crystal, space group, system, functional, remark, result
atomic I adsorbed on Si-terminated C54-TiSi2(111) precovered with 4.4 CH3CH(CH3)O per nm², -, periodic surface cell of 1.36 square nanometres, r2SCAN+rVV10//rev-vdW-DF2, "the same calculation in rev-vdW-DF2 missed its lab check on clean surfaces; the surface itself rearranges; the layer rearranges into a higher form than its reference, and a lower one may exist; the layer has a lower arrangement that the search missed; the search may have missed a lower arrangement of the layer", "surface binding energy of the adsorbate, Eb (negative if bound) -2.15 eV; change in adsorption energy relative to the clean surface (positive = weaker binding) 0.30 eV"
β-Ga2O3, C2/m, "Ca on Ga's site next to In on Ga's site, charge 0, spin 1/2, on the Ga site with 6 O at a mean 2.00 Å and the Ga site with 6 O at a mean 2.00 Å, about C1 symmetry, nucleus: O with 3 Ga at 1.84 to 1.97 Å, 2.79 Å from the atom with the most spin", r2SCAN on HSE06 geometries, in a test radical the isotropic part was over 25% off the all-electron value, ¹⁷O isotropic hyperfine coupling constant -18.7 MHz; A_dip(¹⁷O) (A∥ = A_iso + 2A_dip) -16.3 MHz
H3PO4-assisted hydrolysis of the Si-O bond of Si(CF3)(OH)2-OSiH3 in water (cluster model of a low-k film or silane monolayer), -, "3 additional explicit water molecules, 1 M etchant, associative pathway, not the lowest path found", PBE0-D3(BJ)/SMD//B3LYP-D4, this method missed its lab check, "free energy of activation ΔG_act (25 °C, max. rise from reactants or any prior minimum) 52.8 kJ mol⁻¹"
M-phase (P21/c) ZrO2 (-111) film with 6 layers of metal ions and vacuum on both sides, -, "bare, doped with 1 Al for Zr and 1 F for O per 44 Å² cell, dopants in the middle layers", PBEsol on r2SCAN+rVV10 geometries, not checked against measurements, "solution energy per Al, taking up corundum and HF and giving off monoclinic ZrO2 and H2O 0.508 eV per Al; vacuum-level step change abs(ΔE_vac(doped) − ΔE_vac(undoped)) 0.03 eV"
clean Ni(111), -, "ordered monolayer of the phosphonic acid C18H39O3P (R-PO(OH)2 → RPO3* + H2, R = octadecyl), packing density 3.21 molecules/nm², 1 per supercell", rev-vdW-DF2, not checked against measurements; uncertain by about 0.2 μB, change in the ferromagnetic slab's spin magnetic moment on monolayer formation 0.4 μB per molecule
amorphous InGaZnO_x (In/Ga/Zn molar ratio 3/2/1), -, "O atom (bonded to 2 In and 1 Ga at 1.86 to 2.16 Å), defect-free quenched configuration #3", r²SCAN, such values missed their lab check; a learned potential made the glass, ¹⁷O NMR quadrupolar coupling parameter C_Q 4.94 MHz; asymmetry ηQ of the quadrupole coupling tensor 0.85
Co on the Ni site at the Σ11 (113)[1-10] symmetric tilt grain boundary in fluorite NiSi2, -, areal solute density 1/0.72 nm⁻², RPBE, not checked against measurements; the cut leaves faces that lie above the crystal's plain ones, "effect of solute on work of separation, per solute atom, Rice-Wang (positive = cohesion-enhancing, negative = embrittling), ground-state solute site on either fracture surface 0.07 eV"
HfF4(100) with one added HfF4 unit, -, "reaction Hf* + 4 F* + Ga(NMe2)3(g) → HfF3(NMe2)(g) + GaF(NMe2)2(g) at the added Hf atom (originally bonded to 6 F), 1.52 nm² cell", RPBE//r2SCAN+rVV10, r2SCAN+rVV10 missed its lab check on which materials etch, ΔE_overall per atom removed 0.14 eV
NF3 adsorbed on bare wurtzite ZnO(10-10), -, "coverage 0.75 per nm², intact", r2SCAN+rVV10, "at best metastable, as a reacted form is lower in r2SCAN+rVV10", shortest N-Zn bond length between adsorbate and surface 2.36 Å; largest change in F-N bond length on adsorption -0.014 Å
gaseous Y(NMe2)2(OH)⁺, -, "doublet, cation of: bis(dimethylamido)(hydroxo)yttrium", ωB97X-D3(BJ), -, ZPE correction 4.745 eV
"holmium-doped Hf0.5Zr0.5O2, antipolar orthorhombic phase (Pbca), 12.5% of cation sites doped, 3.12% of oxygen sites vacant as compensation", -, "fully relaxed, single Hf14Zr14Ho4O62 SQS", r2SCAN+rVV10, -, "Q_Bader(Ho), mean 2.21 e; Q_Bader(Hf), mean 2.72 e; Q_Bader(Zr), mean 2.68 e; Q_Bader(O), mean -1.36 e"
wurtzite aluminum nitride, No. 186, "Al-site Be neighboring N-site S (Be_Al–S_N), charge +1, spin 1/2, about Cs symmetry, nucleus: Al with 4 N at 1.89 to 1.90 Å, 1.9 Å from the atom with the most spin", DD-PBE0 on HSE06 geometries, -, ²⁷Al CQ 3.35 MHz; site spin magnetisation (Voronoi-cell integration) -0.004 electrons